Calculated properties

DFT-r2SCAN predicts that V15Si8O52(AsO4) (space group R3) has a magnetic moment of 0.00 μB per atom. DFT-r2SCAN gives Sr2CuO2Br (space group R-3m) a magnetic moment of 0.00 μB per atom. DFT-r2SCAN predicts that loellingite iron diarsenide has a magnetic moment of 0.00 μB per atom. r2SCAN+rVV10 predicts that AuIn₈As₇S₃₂ (space group P1, #1) (remark: the magnetic order is undecided) has a magnetic moment of 0.04 μB per atom.